Simulation summary

[r²SCAN+rVV10] ordered LaSe₀.₇₅S₀.₂₅ in No. 65: permittivity at 633 nm (ε1) = -2.0, permittivity at 633 nm (ε2) = 2.2
[r2SCAN] TlNpWO₆ in No. 12: electron mass (along a) = 0.46 m_e, electron mass (along b) = 0.58 m_e, electron mass (normal to the ab plane) = 37 m_e